First-principles data

| formula | space group | system | functional | remark | result |
|---|---|---|---|---|---|
| monoclinic intermetallic Mg₂Au₃Ag₄ | C2/m, No. 12 | - | DFT (PBEsol) | - | mean density of states in a window of roughly ±0.4 eV centred on EF 0.270 states/eV per atom |
| V2MoMn | Fm-3m | Zn substituting for Mn, 1 in 8 | hybrid DFT (HSE06) | - | mean density of states in a window of roughly ±0.4 eV centred on EF 0.474 states/eV per atom |
| monoclinic In₂B₂PAs₃(010) | Cm, No. 8 | 5.6 Å film | DFT (r2SCAN) | - | average nearest-neighbor distance 2.141 Å; slab thickness between the outermost nuclei 4.596 Å; shortest interatomic distance 1.876 Å |
| orthorhombic hafnium ruthenium silicide HfRuSi | Pnma, No. 62 | - | r²SCAN+SOC | - | atomic volume 15.7 Å^3/atom |
| GaIn₃Se₃S | - | cadmium-on-gallium substitution (CdGa) (next to 1 In, 1 S and 2 Se) in a sheet, 1 in 4 | DFT (PBEsol) | - | total magnetic moment per cell 1 μ_B; maximum local spin moment 0.101 μ_B |
| tetragonal intermetallic MoNiCu₂ | P4mm, No. 99 | - | PET-OMat-S (machine-learned potential) | - | atomic volume 12.5 Å^3/atom |
| Zr3N2 | R3m | (11-20) surface, 4.8 Å film | HISS | - | mean density of states in a window of roughly ±0.2 eV centred on EF 0.478 states/eV per atom |
| tetragonal intermetallic Ti₅ZnGa₂(100) | I4/mmm, No. 139 | 4.0 Å film | DFT (PBEsol) | - | mean density of states in a window of roughly ±0.2 eV centred on EF 1.453 states/eV per atom |
| IrO2 | Pa-3 | Se substituting for Ir, 6.25% Se | hybrid DFT (HSE06) | - | mean density of states in a window of roughly ±0.4 eV centred on EF 0.437 states/eV per atom |
| hexagonal Zr₆BSb₂ | P-62m, No. 189 | - | DFT (PBEsol) | - | mean density of states in a window of roughly ±0.4 eV centred on EF 0.490 states/eV per atom |
| cubic intermetallic CaMgAg₄ | F-43m, No. 216 | lithium-on-magnesium substitution (LiMg), 1 in 4 | hybrid DFT (HSE06) | doubtful: it includes the strain energy of another functional's geometry | substitution energy E_sub 0.00 eV |
| orthorhombic copper zinc titanium sulfide Cu₂ZnTiS₄ | Pmn2₁, No. 31 | - | hybrid DFT (HSE06) | - | atomic volume 19.2 Å^3/atom |
| tetragonal intermetallic Mg₃AgIn₁₂ | P4/mmm, No. 123 | neutral vacant indium site (VIn) (site 1 of 5), 32-atom cell, from the pure elements | DFT (PBEsol) | - | defect formation enthalpy ΔHf 0.55 eV |
| monoclinic Ga₇N₄P₃ | Cm, No. 8 | arsenic-on-nitrogen substitution (AsN) (site 2 of 4), 1 in 12 | HSE12s | - | calculated occupied-unoccupied gap 0.000 eV |
| monoclinic Zr₈C₄O₃ | C2/m, No. 12 | germanium-on-carbon substitution (GeC) (site 3 of 3), 1 in 8 | hybrid DFT (HSE06) | - | mean density of states in a window of roughly ±0.4 eV centred on EF 0.272 states/eV per atom |
| alpha-Y2Si2O7 | P-1 | neutral O vacancy (site 2 of 14), 44-atom cell, from the pure elements | hybrid DFT (HSE06) | - | defect formation enthalpy ΔHf 5.68 eV |
| monoclinic aluminum gallium selenide Al₅GaSe₆ | Cm, No. 8 | - | PET-OMAD-S+D3(BJ) (machine-learned potential) | - | atomic volume 23.2 Å^3/atom |
| tetragonal Ag₄TeO₅(001) | I4/m, No. 87 | 5.9 Å film | r²SCAN+SOC | - | ionization energy 5.10 eV |
| tetragonal yttrium cobalt germanide YCo₂Ge₂(100) | I4/mmm, No. 139 | 7.8 Å film | PET-OMat-S (machine-learned potential) | - | surface energy σ 1.65 J m⁻² |
| monoclinic yttrium platinum phosphide Y₂Pt₆P | C2/m, No. 12 | sulfur-on-phosphorus substitution (SP), 25% S | hybrid DFT (HSE06) | - | mean density of states in a window of roughly ±0.4 eV centred on EF 0.299 states/eV per atom |
| hexagonal intermetallic La₃Ni₂IrZn₃ | P-6, No. 174 | - | optB88-vdW | doubtful: it includes the strain energy of another functional's geometry | enthalpy of formation -0.50 eV atom⁻¹ |
| ZrSnS4 | - | neutral Zr vacancy in a sheet, 36-atom cell | HSE12s | doubtful | electron affinity 4.88 eV |
| cubic intermetallic CoGaSn | F-43m, No. 216 | silicon-on-gallium substitution (SiGa), 1 in 8 | PET-OMat-S (machine-learned potential) | - | substitution energy E_sub -0.02 eV |
| orthorhombic Co₅B₂Si | Fmmm, No. 69 | neutral boron antisite on the cobalt site (BCo) (4-fold site), 32-atom cell | DFT (r2SCAN) | - | average outward breathing displacement of the defect's nearest neighbours 0.010 Å; largest atomic shift in the host crystal 0.194 Å |